## Pd4Ag2Hg [#71]
DFT-LDA results
N(E) within ~0.2 eV of EF: 0.701 states/eV per atom